DFT results

Compound; Symmetry; Theory; Remark; Maximum zone-center phonon frequency (no LO-TO splitting) [cm-1]
ZnSnBi2; Fm-3m; MACE-MPA-0 (machine-learned potential); without LO-TO splitting; 76